Calculated properties

compound, method, remark, d(C–C) in the adsorbate [Å], r(Al–C) within the adsorbate [Å]
Al(N(CH3)2)2Cp adsorbed on Al-terminated NiAl(100), rev-vdW-DF2, "an adsorbate's ring lies on the surface, and has nearly left its metal", 1.55, 1.98